First-principles data

Crystal	Case	Functional	Remark	Segregation energy at the most stable site, relative to a substitutional site in bulk WSi2 (negative = favorable segregation) [eV]
substitutional Al on the W sublattice at the (211) twin boundary in C11b WSi2	A = 0.85 nm² per solute	DFT (PBEsol)	not checked against measurements	-1.45
W replacing Si at the coincidence heterointerface of the tetragonal polymorph of WSi2, (110) face, and the Ti-terminated (111) face of TiN	1 antisite/0.71 nm², 4:9 surface-cell match, twist angle 0.2°, strain in TiN of 1.2% and 0.4%	DFT (PBEsol)	not checked against measurements; an idealized interface, with no sites tried inside the TiN	-2.45